[TM] Se3Si2 in P-31m, #162, same cell size and shape as Si2Te3: reflectance (589 nm) = 32.77 %, optical constant n at 589 nm = 3.418, extinction coefficient k at 589 nm = 0.904, optical constant n at 193 nm = 1.562, extinction coefficient k at 193 nm = 2.084